First-principles data

When an As$_\text{Ag}$ center in delafossite AgAlO$_2$ (#166) (1 out of 7) is calculated with DFT (r2SCAN), the unit-cell edge length a is 2.873 Å, the unit-cell edge length c is 18.48 Å, the average distance from the dopant site to its 2 nearest neighbors is 2.102 Å and the per-atom volume change ΔV/V$_0$ is 0.044 %. When BaPbHf2O6 (Amm2) is calculated with hybrid DFT (HSE06), the unit-cell edge length a is 8.316 Å, the unit cell dimension b is 5.870 Å and the unit-cell edge length c is 5.932 Å. We ran r2SCAN+rVV10 on a Cl$_\text{Se}$ center (next to 1 Mo and 2 Ti) in TiMo$_2$NbSe$_8$ (#25) (1 out of 16) and found that its unit-cell edge length a is 3.369 Å, its unit cell dimension b is 12.86 Å, its unit-cell edge length c is 5.888 Å, its average distance from the dopant site to its 3 nearest neighbors is 2.501 Å and its per-atom volume change ΔV/V$_0$ is -0.413 %. When a Zn$_\text{Ru}$ center in marcasite-type RuN$_2$ (1 out of 8) is calculated with DFT-PBEsol, the unit-cell edge length a is 4.038 Å, the unit cell dimension b is 4.849 Å, the unit-cell edge length c is 2.722 Å, the average distance from the dopant site to its 6 nearest neighbors is 2.138 Å and the per-atom volume change ΔV/V$_0$ is 1.036 %.